Simulation summary

We ran r²SCAN+rVV10 on HBr on the bare tantalum (110) surface (coverage 0.81 per nm², intact) (remark: at best metastable, as a reacted form is lower in r2SCAN+rVV10) and found that its surface deformation energy is 0.08 eV, its E_def(adsorbate) is 0.01 eV, its interaction term of the adsorption energy, with adsorbate and surface in their deformed geometries is -0.53 eV, its E_ads,nl (nonlocal dispersion part of the adsorption energy) is -0.18 eV, its ΔZPVE upon adsorption is 0.03 eV and its ω_max of the adsorbate (harmonic) is 2332 cm⁻¹.
We ran r²SCAN+rVV10 on SnCl4 on an a-SiO2 surface with an OH density of 4.1 nm⁻² (coverage 0.69 per nm², intact) (remark: one small patch, and a learned potential made the glass; the surface is metastable, as it has a lower form) and found that its surface deformation energy is 0.12 eV, its E_def(adsorbate) is 0.17 eV, its interaction term of the adsorption energy, with adsorbate and surface in their deformed geometries is -0.99 eV, its E_ads,nl (nonlocal dispersion part of the adsorption energy) is -0.42 eV, its ΔZPVE upon adsorption is 0.01 eV and its ω_max of the adsorbate (harmonic) is 404 cm⁻¹.